DFT results

Calculations on YPbO2Cl [I4mm] (on the lattice of LaPbO2Cl) with DD-r²SCANH yield a theoretical minimum direct energy gap of 5.011 eV. With optB88-vdW, we obtain for CdHgS2 [P-4m2] (at 8 GPa) (remark: without LO-TO splitting) a highest optical phonon frequency at Γ of 321 1/cm.